Computed values

Pt26La9B10 [I4/mmm], point defect C_i by DFT (r2SCAN) -> binding energy of one added C atom 0.91 eV, volume that one added C atom takes up 6.3 Å³, change of the cell's net moment with one C atom added 0.00 μB
ordered NiGe0.5Si0.5 [P2_1/m], point defect C_i by DFT (PBEsol) -> binding energy of one added C atom -3.17 eV, volume that one added C atom takes up 9.8 Å³, change of the cell's net moment with one C atom added 0.00 μB
Ni4LaSi [Cmmm], point defect C_i by DFT (r2SCAN) -> binding energy of one added C atom -0.90 eV, volume that one added C atom takes up 12.9 Å³, change of the cell's net moment with one C atom added 0.00 μB
Ni12GeSb3 [P4/mmm], point defect C_i by DFT (r2SCAN) -> binding energy of one added C atom -1.61 eV, volume that one added C atom takes up 9.1 Å³, change of the cell's net moment with one C atom added 0.00 μB
Y6Pd16In7 [Fm-3m], interstitial C by DFT (r2SCAN) (remark: sensitive to the k-mesh) -> binding energy of one added C atom 0.18 eV
Ga7Pd16Ta2Zr4 [P4/mmm], point defect C_i by DFT (r2SCAN) -> binding energy of one added C atom 2.22 eV, volume that one added C atom takes up 1.5 Å³, change of the cell's net moment with one C atom added 0.00 μB
Pd5Y2Si2 [P4/mmm], point defect C_i by DFT (r2SCAN) -> binding energy of one added C atom -1.42 eV, volume that one added C atom takes up 13.9 Å³, change of the cell's net moment with one C atom added 0.00 μB
InAuPd4 [C2/m], point defect C_i by DFT (r2SCAN) -> binding energy of one added C atom -2.26 eV, volume that one added C atom takes up 11.1 Å³, change of the cell's net moment with one C atom added 0.00 μB